We ran r2SCAN+U on Ge$_{2}$VO$_{6}$ (P4$_{2}$/mnm, no. 136) and found that its modulus of rigidity is 149 GPa and its tensile modulus is 374 GPa. We ran r2SCAN+U+rVV10 on the magnesium vanadium oxide MgVO$_{2}$ (R$\bar{3}$m, no. 166) and found that its modulus of rigidity is 123 GPa and its tensile modulus is 301 GPa. We ran r2SCAN+rVV10 on TlCo3S5 (C2/m) and found that its modulus of rigidity is 41 GPa and its tensile modulus is 105 GPa. We ran DFT (PBEsol) on rutile titanium dioxide (P4$_{2}$/mnm, no. 136) and found that its modulus of rigidity is 112 GPa and its tensile modulus is 289 GPa. Experiment gives it a shear modulus of 112.4 GPa (rutile, ultrasonic) and a Young's modulus of 283 GPa (rutile, ceramic).